Computed values

hexagonal boron nitride, interstitial H atom neighboring an interstitial H atom, at the measured lattice, charge 0, nearly C2h symmetry by RPBE → H-H bond distance at the defect site 0.736 angstrom
magnesium oxide, interstitial H atom neighboring an interstitial H atom, trigonal C_3v center, charge q = 0 by RPBE at r2SCAN's lattice (remark: the structure may be metastable in r2SCAN; the structure changed as it relaxed) → length of the defect's H-H bond from a single-k-point calculation in a supercell of 78 sites 0.789 angstrom